r²SCAN+rVV10 run on amorphous Si48B27Li25 oxide (remark: a learned potential made the glass) finished: mass density = 2.191 g/cm³, modulus of elasticity = 59.5 GPa, average cation coordination number = 3.69, average distance between bonded atoms = 1.655 angstrom, energy of formation from the elements = -2.76 eV atom⁻¹
r²SCAN+rVV10 run on a-Sn8As50Sb12Te30 (at.%) (remark: a learned potential made the glass) finished: mass density = 5.546 g/cm³, modulus of elasticity = 26.4 GPa, average coordination number = 2.82, average distance between bonded atoms = 2.690 angstrom, energy of formation from the elements = 0.0588 eV atom⁻¹
r2SCAN run on Ca68Ti32 metallic glass (at.%) (remark: a learned potential made the glass) finished: mass density = 2.017 g/cm³, average coordination number = 12.2, average distance between bonded atoms = 3.621 angstrom, energy of formation from the elements = 0.224 eV atom⁻¹
r2SCAN run on Co69Nb17Si14 metallic glass (at.%) (remark: a learned potential made the glass) finished: mass density = 8.326 g/cm³, average coordination number = 12.3, average distance between bonded atoms = 2.581 angstrom, energy of formation from the elements = -0.0796 eV atom⁻¹
r²SCAN+rVV10 run on a-Sn9As50Te41 (at.%) (remark: a learned potential made the glass) finished: mass density = 5.420 g/cm³, modulus of elasticity = 22.9 GPa, average coordination number = 2.71, average distance between bonded atoms = 2.672 angstrom, energy of formation from the elements = 0.0660 eV atom⁻¹
r²SCAN+rVV10 run on a-SiO2–Y2O3–Al2O3 (72.6 mol% SiO2, 19.1 mol% Y2O3, 8.3 mol% Al2O3) (remark: a learned potential made the glass) finished: mass density = 3.404 g/cm³, modulus of elasticity = 91.8 GPa, average cation coordination number = 4.82, average distance between bonded atoms = 1.936 angstrom, energy of formation from the elements = -3.26 eV atom⁻¹
r2SCAN run on amorphous Zr50B39W11 (remark: a learned potential made the glass) finished: mass density = 7.423 g/cm³, average distance between bonded atoms = 2.790 angstrom, energy of formation from the elements = -0.269 eV atom⁻¹
r2SCAN run on Ca70Mg20Y10 metallic glass (remark: a learned potential made the glass) finished: mass density = 1.814 g/cm³, average coordination number = 12.2, average distance between bonded atoms = 3.770 angstrom, energy of formation from the elements = 0.0588 eV atom⁻¹
a learned potential run on a-Si0.93La0.07O1.528N0.291 finished: mass density = 2.689 g/cm³, number of atoms per unit volume = 70.96 atoms/nm³, average cation coordination number = 4.16
r²SCAN+rVV10 run on amorphous Ge50S45Se5 (remark: a learned potential made the glass) finished: mass density = 3.773 g/cm³, modulus of elasticity = 34.7 GPa, average coordination number = 2.99, average distance between bonded atoms = 2.375 angstrom, energy of formation from the elements = -0.162 eV atom⁻¹
r²SCAN+rVV10 run on a-SiO2–MgO–B2O3 (55.7 mol% SiO2, 41.2 mol% MgO, 3.1 mol% B2O3) (remark: a learned potential made the glass) finished: mass density = 2.567 g/cm³, modulus of elasticity = 79.3 GPa, average cation coordination number = 4.25, average distance between bonded atoms = 1.799 angstrom, energy of formation from the elements = -2.94 eV atom⁻¹
r²SCAN+rVV10 run on amorphous Hf93Al7 oxynitride with 50% N (remark: a learned potential made the glass) finished: mass density = 9.756 g/cm³, modulus of elasticity = 167 GPa, average cation coordination number = 5.80, average distance between bonded atoms = 2.125 angstrom, energy of formation from the elements = -2.65 eV atom⁻¹
r²SCAN+rVV10 run on amorphous Si76Zr16B8 oxynitride with 60% N (remark: a learned potential made the glass) finished: mass density = 3.187 g/cm³, modulus of elasticity = 150 GPa, average cation coordination number = 4.19, average distance between bonded atoms = 1.784 angstrom, energy of formation from the elements = -1.83 eV atom⁻¹
r2SCAN run on amorphous Fe60B28Si12 (remark: a learned potential made the glass) finished: mass density = 6.756 g/cm³, average coordination number = 11.9, average distance between bonded atoms = 2.406 angstrom, energy of formation from the elements = -0.0523 eV atom⁻¹
r²SCAN+rVV10 run on a-La2O3–Nb2O5 (75 mol% La2O3, 25 mol% Nb2O5) (remark: a learned potential made the glass) finished: mass density = 5.936 g/cm³, modulus of elasticity = 80.2 GPa, average cation coordination number = 6.66, average distance between bonded atoms = 2.374 angstrom, energy of formation from the elements = -3.53 eV atom⁻¹
r²SCAN+rVV10 run on a-SiO2–K2O–B2O3 (68.4 mol% SiO2, 19.7 mol% K2O, 11.8 mol% B2O3) (remark: a learned potential made the glass) finished: mass density = 2.246 g/cm³, modulus of elasticity = 31.8 GPa, average cation coordination number = 4.68, average distance between bonded atoms = 2.145 angstrom, energy of formation from the elements = -2.75 eV atom⁻¹